Computed values

Calculations on VPdGa (P-62m) with MACE-MPA-0 (machine-learned potential) yield a bulk modulus B of 123 GPa. With DFT (PBEsol), we obtain for Zr2Ir3Cd2 (R-3m) a bulk modulus B of 154 GPa. Calculations on Mg3CdTe3S (R3m) with DFT (PBEsol) yield a bulk modulus B of 41 GPa. Calculations on MgTaPt6 (Cmmm) with PET-MAD-S 1.6 (machine-learned potential) yield a bulk modulus B of 194 GPa. With HSE12s, we obtain for Y2ZrN3 (P-3m1) a bulk modulus B of 211 GPa. Calculations on Sr2PtCuAs2 (P-6m2) with hybrid DFT (HSE06) yield a bulk modulus B of 69 GPa. With DFT (PBEsol), we obtain for Zr3Ga (P6_3/mmc) a bulk modulus B of 109 GPa. Calculations on ZnRh2NiC (P4/mmm) with hybrid DFT (HSE06) yield a bulk modulus B of 235 GPa. Calculations on MnNi7 (Fm-3m) with MEAM (force field) yield a bulk modulus B of 182 GPa. Calculations on Fr2KIBr2 (C2/m) with PET-MAD-S 1.6 (machine-learned potential) yield a bulk modulus B of 9 GPa. With DFT (PBEsol), we obtain for Al2SiTe (I-42d) a bulk modulus B of 57 GPa. Calculations on Rb2Zn2AsSb (P-6m2) with PET-OMat-S (machine-learned potential) yield a bulk modulus B of 25 GPa.